DFT results

Within PET-OMat-S (machine-learned potential), monoclinic NbMo2CrN4 in P2/m is found to have a lowest optical phonon at the zone centre (negative if imaginary) of -101.7 cm⁻¹.

Within EAM (force field), tetragonal WPt3 in I4/mmm (biaxially strained by -2.25% in the (001) plane) is found to have a lowest optical phonon at the zone centre (negative if imaginary) of 85.65 cm⁻¹.

Within PET-OMat-S (machine-learned potential), PtNiCu2Al4 in Pmmm is found to have a lowest optical phonon at the zone centre (negative if imaginary) of 83.18 cm⁻¹.

trigonal PbCd2SSe2 in P-3m1 was studied in AM05, where its lowest optical phonon at the zone centre (negative if imaginary) equals 49.47 cm⁻¹.

Pb3Hg2Se5 in C2/m was studied in MACE-MPA-0 (machine-learned potential), where its lowest optical phonon at the zone centre (negative if imaginary) equals -41.00 cm⁻¹.

trigonal Cu2InGaO4 in P-3m1 (+2.4% (0001) biaxial strain, out-of-plane dimension fixed) was studied in MACE-MPA-0+D3(BJ) (machine-learned potential), where its lowest optical phonon at the zone centre (negative if imaginary) equals 42.34 cm⁻¹.

trigonal Sc2InN3 in P-3m1 was studied in r²SCAN, where its lowest optical phonon at the zone centre (negative if imaginary) equals 79.94 cm⁻¹, its mean electronic relative permittivity equals 8.477 and its long-wavelength refractive index (mean over directions) equals 2.912.

orthorhombic IrPdNiSi6 in Imm2 was studied in PET-OMat-S (machine-learned potential), where its lowest optical phonon at the zone centre (negative if imaginary) equals 80.57 cm⁻¹.